Computed values

Q: What does ωB97X-D3(BJ) give for the gas-phase protolysis ReCl5 + CH3CH(CH3)OH → Re(CH3CH(CH3)O)Cl4 + HCl?
A: The entropy of reaction at 298 K and 1 bar is -22.7 J/(mol K) and the zero-point energy correction to the reaction enthalpy is -10.1 kJ/mol.

Task: estimate the ωB97X-D3(BJ) result for the gas-phase oxidative addition of CH3OH to MoBr4 to form MoH(CH3O)Br4.
Answer: entropy of reaction at 298 K and 1 bar -155.0 J/(mol K) and zero-point energy correction to the reaction enthalpy -2.3 kJ/mol

Q: What does ωB97X-D3(BJ) give for the gas-phase ligand exchange Si(CH3)4 + GeH4 → SiH(CH3)3 + GeH3CH3?
A: The entropy of reaction at 298 K and 1 bar is 28.3 J/(mol K) and the zero-point energy correction to the reaction enthalpy is 3.6 kJ/mol.

Task: estimate the ωB97X-D3(BJ) result for the gas-phase ligand exchange Sb(N(CH3)2)3 + Si2H6 → SbH(N(CH3)2)2 + CH3N(CH3)SiH2SiH3.
Answer: entropy of reaction at 298 K and 1 bar 33.1 J/(mol K) and zero-point energy correction to the reaction enthalpy 1.4 kJ/mol

Q: What does ωB97X-D3(BJ) give for the reaction SnCl2(g) + Si2Cl6(g) → Sn(SiCl3)Cl(g) + SiCl4(g)?
A: The entropy of reaction at 298 K and 1 bar is 9.2 J/(mol K) and the zero-point energy correction to the reaction enthalpy is 0.2 kJ/mol.

Q: What does ωB97X-D3(BJ) (ωB97X-V for some structures) give for the gas-phase ligand exchange Ru(Me-amd)2(CO)2 + Al(CH3)3 → Ru(Me-amd)(CH3)(CO)2 + Al(Me-amd)(CH3)2 (Me-amd: N,N'-dimethylacetamidinate)?
A: The entropy of reaction at 298 K and 1 bar is 0.9 J/(mol K).

Q: What does ωB97X-D3(BJ) give for the gas-phase reaction of ScBr3 with Al(N(CH3)2)3 giving Sc(N(CH3)2)Br2 and Al(N(CH3)2)2Br by ligand exchange?
A: The entropy of reaction at 298 K and 1 bar is 25.1 J/(mol K) and the zero-point energy correction to the reaction enthalpy is -0.1 kJ/mol.

Q: What does ωB97X-D3(BJ) give for the bimolecular gas-phase exchange RhH2Cl + AlH3 → RhH3 + AlH2Cl?
A: The entropy of reaction at 298 K and 1 bar is -0.6 J/(mol K) and the zero-point energy correction to the reaction enthalpy is 2.6 kJ/mol.

Task: estimate the ωB97X-D3(BJ) result for the gas-phase ligand exchange Ir(acac)(cod) + AlI3 → Ir(cod)I + Al(acac)I2 (acac: acetylacetonate, cod: 1,5-cyclooctadiene).
Answer: entropy of reaction at 298 K and 1 bar 18.5 J/(mol K) and zero-point energy correction to the reaction enthalpy -0.1 kJ/mol

Q: What does ωB97X-D3(BJ) give for the gas-phase protolysis RuH2(O)F2 + H2 → RuH3(O)F + HF (remark: a species has a lower, rearranged form)?
A: The entropy of reaction at 298 K and 1 bar is 23.0 J/(mol K) and the zero-point energy correction to the reaction enthalpy is 11.9 kJ/mol.

Q: What does ωB97X-D3(BJ) give for the gas-phase proton-transfer reaction InH2F + H2 → InH3 + HF?
A: The entropy of reaction at 298 K and 1 bar is 7.1 J/(mol K) and the zero-point energy correction to the reaction enthalpy is 6.8 kJ/mol.

Q: What does ωB97X-D3(BJ) give for the gas-phase reaction Hf(CH3O)3Cp + cyclo[NHSiH2NHSiH2] → Hf(cyclo[NSiH2NHSiH2])(CH3O)2Cp + CH3OH (second reactant: a molecular model of a silazane ring of two Si; surface modeled: silicon nitride) (remark: a structure keeps a stray imaginary mode)?
A: The entropy of reaction at 298 K and 1 bar is -9.3 J/(mol K).